Compound, Space group, Method, Energy of mixing from MgO and ZnO in the Fm-3m structure [meV/atom]
tetragonal ordered Mg0.5Zn0.5O, P4/mmm, SCAN, -5.685